Computed values

When a (110) film of SrTl (~8 Å thick, outermost Sr replaced by Li) is calculated with MS1, the E_vac − E_F is 3.42 eV.

When the (100) surface of Mg3Y2Co2 in Cmmm (3.7 Å film) is calculated with PBEsol, the E_vac − E_F is 3.41 eV.

We ran r2SCAN+rVV10 on Ag-site Pb in a sheet of Ag2HfCl6 (1 in every 8 substituted) and found that its E_vac − E_F is 3.87 eV.

When Hf5Ru4Co (110) in P4/mmm (film 4.5 angstroms in thickness) is calculated with HSE06, the E_vac − E_F is 4.11 eV.

We ran r2SCAN on Rh2Pd (100) in I4/mmm (film 6.7 angstroms in thickness) and found that its E_vac − E_F is 4.65 eV.

When BaMg2Si2 (100) in I4/mmm (film 9.2 angstroms in thickness) is calculated with r2SCAN+SOC, the E_vac − E_F is 3.03 eV.

We ran LDA on the (111) surface of Mg3Ga in Pm-3m (10.0 Å film) and found that its E_vac − E_F is 4.01 eV.

We ran PBEsol on Ru3RhPt2 (11-20) in P3m1 (film 6.8 angstroms in thickness) and found that its E_vac − E_F is 4.86 eV.